Computed values

- 4H-SiC (P63mc), Al on Si's site next to B on C's site, in its lowest form at each charge: DD-r2SCAN (remark: not checked against measurements) ΔV_rel (q = -1, E_F = E_V) 8.4 Å³, trace of the relaxation volume tensor for q = -1, E_F at the CBM 7.9 Å³, strain derivative of the defect formation energy, dE_f/dε, for biaxial tension in the (001) plane, q = -1, E_F at the VBM -165 meV/%, strain derivative of the defect formation energy for uniaxial stress along [100] (tensile strain positive), charge state -1, E_F at the VBM, minimum over defect orientations -109 meV/%, formation energy change per unit tensile strain under [100] uniaxial stress, highest value over orientations, q = -1, E_F at the valence band maximum -44 meV/%
- bare Co(0001), surface Co atom (bonded to 9 Co, and to 2 C and Ru of the adsorbate; 0.1 Å above the adsorbate-free surface's top heavy atom) beside intact adsorbed (benzene)(1,3-cyclohexadiene)ruthenium, coverage 1.19 per nm²: PBEsol ΔSCF on r2SCAN+rVV10 geometries (remark: its lab check passed, but had no case like this; partly dissociated, with a bond stretched by over 18%; about the mean of a spin-split line) Co 2p3/2 CLS relative to the substrate component 0.07 eV
- amorphous indium gallium oxide with an atomic In:Ga ratio of 1:1, Ga atom (bonded to 4 O; 3.83 Å from the defect) at an O vacancy (charge 0; the missing O was bonded to 3 Ga; nearest metals Ga at 1.5 Å, Ga at 1.6 Å, Ga at 2.4 Å, In at 3.4 Å and Ga at 3.4 Å): r²SCAN (remark: such values missed their lab check; a learned potential made the glass) nuclear quadrupole coupling constant C_Q of ⁷¹Ga 13.5 MHz, asymmetry parameter of the nuclear quadrupole interaction 0.67
- SiCl2I2(ads) on HfSi(210) (Si-term., b < c < a): detailed balance with unit sticking on rev-vdW-DF2 (remark: this method missed its lab check on binding energies; a pose with a barely broken bond is lower; some starts fell apart, so it may be short-lived) lg(k_des/s⁻¹) at T = 200 °C -6.9, lg(k_des/s⁻¹) at T = 300 °C -2.8, lg(k_des/s⁻¹) at T = 400 °C 0.1
- clean wurtzite ZnO(10-10), Hf atom (bonded to 4 Cl, and to 2 O of the surface) of intact adsorbed HfCl4, coverage 0.75 per nm²: HSE06 ΔSCF on r2SCAN+rVV10 geometries (remark: its lab check passed, but had no case like this; its calibration, in a metal, may not carry over; less sure, as electrons probably drifted into a level that the hole pulls down; less sure for a transition metal in a compound) Hf 4f7/2 binding energy (referenced to the vacuum level of the adsorbate-free surface, calibrated to one measured line) 22.78 eV
- InSb (F-43m) with Hg replacing 3.12% of the In atoms (4.5×10²⁰ cm⁻³), periodic array of neutral dopants, at the undoped r2SCAN+rVV10 lattice, no spin-orbit coupling: r²SCAN (remark: not checked against measurements) doped-to-undoped band velocity ratio at the Fermi surface, corrected for supercell band folding 1, spectral weight of the unfolded band at the Fermi surface 93 %, projection of the band onto Hg atoms at the Fermi surface 2.4 %, projection of the pristine host band onto the atom the dopant replaces, at the Fermi surface 0.7 %
- V_O + S near the interface of a-HfO2 on a-InGaZnO4, 0.0 Å into the amorphous HfO2 from interface 1: HSE (remark: one site in one model) net spin magnetic moment in charge state +3 1 μB, nearest-neighbour distance of the S atom (S–O), q = +3 1.569 Å, IAO charge on the sulfur atom (q = +3) 0.49 e, largest Hirshfeld atomic magnetic moment, on S, in charge state +3 0.61 μB
- AlN(10-10) facet whose top Al atoms each carry one OH and whose top N atoms each carry one H, etch step *Al + *NH + HCl(g) + H2O(g) → *Al-Cl + *NH-H + H2O(g) (HCl splitting its H-Cl bond over Al and NH, with H2O as the proton's relay), 0.93 nm² cell: r2SCAN+rVV10 (remark: the surface is metastable, as it has a lower form) vacuum-aligned HOMO level of the starting slab -6.95 eV, vacuum-referenced lowest unoccupied eigenvalue of the slab prior to the step -1.85 eV, vacuum-referenced energy of the slab's highest occupied state after reaction and desorption of any volatile product -7.04 eV, vacuum-aligned lowest unoccupied level of the product slab, free of gaseous products -2.24 eV
- AlN (wurtzite), Mg content 16.7% and Zr content 16.7% of cation sites, (0001) film at -2% biaxial strain, one quasi-random Al32Mg8Zr8N48 cell, lowest unconstrained path found for polarization reversal in 48 formula units: HSE06 on r2SCAN+rVV10 geometries (remark: not checked against measurements) ferroelectric switching barrier 65.9 meV per formula unit
- monoclinic HfO2 (P21/c, #14), (S_O–V_O) defect complex, on the O site with 3 Hf neighbours at a mean 2.08 Å and the O site with 3 Hf neighbours at a mean 2.08 Å, net spin 0 μB at charge +2 and 1 μB at charge +1, in a metastable form at charge +1: HSE (remark: it has rearranged away from the named sites) configuration-coordinate difference ΔQ between the q = +2 and q = +1 equilibrium geometries 4.16 amu^½ Å, max. atomic displacement, +2/+1 0.29 Å
- aqueous reaction of H3PO4 with NbO(OH)2-NHNbO(OH)2 (a model cluster for the oxidised surface of niobium nitride) that breaks the Nb–N bond, 3 further explicit waters, etchant at 1 mol/L, a path on which the metal first binds the new group: ωB97M-V/C-PCM//B3LYP-D4 (remark: this method missed its lab check; includes the metal's uptake of water; the metal may hold too few waters; forms with a further bridge, which can be much lower, were left out) free energy of the pre-reaction complex with respect to the isolated reactants at 25 °C -77.4 kJ/mol, relative Gibbs energy of TS1 (Nb-O formation, 25 °C, separated reactants taken as zero) -70.4 kJ/mol, Gibbs energy change at 25 °C from the separated reactants to the first intermediate (bond uncleaved, metal bearing a new group other than water) -86.3 kJ/mol, ΔG(separated reactants → TS2) at 25 °C (H transfer) -58.6 kJ/mol, Gibbs free energy of the second intermediate (bond intact, new non-water ligand on the metal) relative to the separated reactants at 25 °C -128.6 kJ/mol, ΔG(TS3, Nb–N cleavage) vs. separated reactants at 25 °C -99.3 kJ/mol
- bilayer of GaSe-type GaInS2 (S-Ga-In-S from the bottom) on ZrS2 in AbC BccB stacking, sites lettered from the bottom, anions in capitals, strained to a common lattice: optB86b-vdW (remark: not checked against measurements) VB edge position relative to E_vac on the upper side -6.686 eV, CBM vs. vacuum (top surface) -5.775 eV